Calculations on an O atom (bonded to 3 In and 1 Ga at 2.03 to 2.18 Å) in amorphous InGaO_x (In/Ga = 2/1) (sample 6, generated by quenching, no defect introduced) with LAK on r²SCAN geometries (remark: such values missed their lab check; a learned potential made the glass) yield an electric quadrupole coupling constant C_Q of the O-17 nucleus of 2.97 MHz.
With HSE06 on r²SCAN+rVV10 geometries, we obtain for an AbC BcA parallel bilayer of CdI2-structured ZnI2 (stacking written from the bottom layer up, anion sites capitalized) (remark: not checked against measurements) a calculated band gap of 2.78 eV.
Calculations on gaseous HfCpH2 (name: (cyclopentadienyl)dihydridohafnium) with binary-encounter-Bethe (BEB) theory on G0W0 levels//ωB97X-D3(BJ) (remark: not checked against measurements) yield a rate coefficient for ionization by electron impact (Maxwell–Boltzmann distribution, k_BT_e = 2 eV) of 1.3e-15 m³/s, a rate coefficient for ionization by electron impact (Maxwell–Boltzmann distribution, k_BT_e = 3 eV) of 7.3e-15 m³/s, a rate coefficient for ionization by electron impact (Maxwell–Boltzmann distribution, k_BT_e = 5 eV) of 3.6e-14 m³/s and a rate coefficient for ionization by electron impact (Maxwell–Boltzmann distribution, k_BT_e = 10 eV) of 1.5e-13 m³/s.
Calculations on H-adsorbed Rh(100) (θ = 10.5 H/nm², initially adsorbate-free surface) (periodic surface cell, 1.15 nm² in area) with r²SCAN+rVV10 (remark: from a provisional projection; its electronic state is in doubt; r2SCAN+rVV10's magnetism here may be an artefact) yield a mean H-Rh ICOHP for added H bonded to 2 Rh of -2.17 eV and a mean hydrogen–rhodium bond order (ICOBI) for added hydrogen bound to 2 Rh of 0.34.
With r²SCAN+rVV10//rev-vdW-DF2, we obtain for CH4 adsorbed on Al/Cu-terminated θ-CuAl2 (101) slab (remark: the same calculation in rev-vdW-DF2 missed its lab check) an adsorption energy (negative values indicate binding) of -0.12 eV.
Calculations on the gallium-lithium pair (Ga_{Al}–Li_{Al}) in wurtzite AlN in No. 186 (charge +1, spin 3/2, about Cs symmetry, nucleus: N with 3 Al at 1.89 to 1.92 Å and 1 Li at 2.09 Å, with the most spin, mean of 2 alike) with DFT-HSE06 yield a smallest-magnitude principal value of the ¹⁴N hyperfine tensor of -4.99 MHz, a principal component of A(¹⁴N) with the second-largest magnitude of -5.05 MHz, a ¹⁴N HFC tensor principal value of greatest magnitude of 28.6 MHz and a core-polarization contribution to the ¹⁴N isotropic hyperfine coupling constant of -11.2 MHz.
With DFT-r2SCAN, we obtain for a vacancy of As next to interstitial H in zinc-blende AlAs in F-43m (charge -2) a Bader charge of one Al atom 0.6 Å from the defect center of 1.52 e, a mean Bader charge on 2 Al atoms at 2.7 Å from the defect centre of 1.04 e, a Bader charge of one Al atom 2.9 Å from the defect center of 2.03 e, a mean Bader charge on 2 As atoms at 2.9 Å from the defect centre of -1.86 e, a Bader charge of one As atom 3.3 Å from the defect center of -1.93 e and a mean Bader charge on 2 As atoms at 4.1 Å from the defect centre of -2.01 e.
Calculations on intact adsorbed SiH(NMe2)3 on hydroxylated monoclinic ZrO2(-111), with 4.5 bridging OH per nm² (coverage 0.75 per nm²) with r²SCAN on r²SCAN+rVV10 geometries (remark: a bond of the surface opens) yield a vacuum level with the adsorbate relative to that of the adsorbate-free surface of -0.69 eV.
With r²SCAN on HSE06 geometries, we obtain for the carbon-potassium pair (C_{Si}–K_{i}) in α-quartz SiO2 in No. 154 (charge 0, spin 1/2, about C1 symmetry, nucleus: O with 1 C at 1.38 Å, 1 Si at 1.64 Å and 1 K at 2.80 Å, 1.38 Å from the atom with the most spin) a ¹⁷O quadrupolar coupling constant C_Q of -9.07 MHz and a spin density integrated over the atom's Voronoi cell of 0.086 electrons.
With harmonic transition-state theory on rev-vdW-DF2, we obtain for the reaction Pt(CH2CHCH2)2* → Pt(CH2CHCH2)* + CH2CHCH2* on Si-terminated PtSi(011) (axes b < a < c) precovered with 5.7 Cl per nm² (1.58 nm² cell) (remark: this method missed its lab check on clean surfaces' barriers; the saddle is mainly another motion than the bond's breaking; may be too fast, as any rise to the separated fragments isn't counted) a log10 of the forward rate coefficient in s⁻¹ at 200 °C of 8.9, a log10 of the forward rate coefficient in s⁻¹ at 300 °C of 9.7, a log10 of the forward rate coefficient in s⁻¹ at 400 °C of 10.2 and a log10 of the reactive sticking coefficient at 300 °C, neglecting site blocking by the layer of -4.0.
With ωB97M-V//ωB97X-D3(BJ), we obtain for the reactant complex for WCl5 + Si(NH2)(OSiH3)3 → W(NHSi(OSiH3)3)Cl4 + HCl in the gas phase (doublet; second reactant: a molecular model of an amino group on oxide; surface modeled: silicon oxynitride) (remark: not checked against measurements; strong spin-orbit coupling is left out) a H(298 K) − ΣH(free reactants, 298 K) of -117.0 kJ mol⁻¹.
With r²SCAN molecular dynamics, we obtain for the recoil ejection of P from the surface of (110) face of InP with no adsorbed species (θ = 50° from the outward normal, φ random over open azimuths, P with 3 P-In surface bonds sitting 0.01 Å beneath the highest atom, E_R = 6.967 eV, 1.47 nm² cell, T = 0 K, one trajectory) a kinetic energy of P along the surface normal at t = 127.93 fs of 0.23 eV.